Calculated properties

With r2SCAN, we obtain for an O atom (bonded to 2 In and 2 Zn; 3.04 Å from the defect) at an O vacancy (charge 0; the missing O was bonded to 4 Zn; nearest metals Zn at 1.6 Å, Zn at 1.7 Å, Zn at 1.8 Å, Zn at 1.9 Å and Zn at 2.7 Å) in amorphous In-Ga-Zn-O (In:Ga:Zn = 1:3:6) (remark: such values missed their lab check; a learned potential made the glass) a quadrupole coupling C_Q of ¹⁷O of 1.54 MHz and a field-gradient asymmetry η of 0.69.
With RPBE-D3//r²SCAN+rVV10, we obtain for NH2 adsorbed on Si(100)-(2×1) with one OH and one H per dimer, all OH on the same side of the row (coverage 0.85 per nm², reacted: its N on 2 Si, inserted into a surface bond, and in the surface 1 Si-Si bond opened) (remark: not checked against measurements; electrons probably enter the slab's conduction band, so it's sensitive to the cell and method; other products may be lower) a reactive adsorption energy from the gas (negative if exothermic) of -2.19 eV.
With HSE06 on r²SCAN geometries, we obtain for a Zn atom (bonded to 4 O at 1.95 to 2.00 Å) in underdense amorphous InGaZnO4 of density 4.75 g/cm³ (defect-free, quenched sample 5) (remark: such values missed their lab check; a learned potential made the glass) a quadrupole coupling C_Q of ⁶⁷Zn of 19.1 MHz.
Calculations on Cd3Lu (Cmcm) (r2SCAN structure, axes c < a < b) with HSE06 yield a ballistic conductance per area (across the (111) plane) of 0.529 ×10¹⁵ S/m².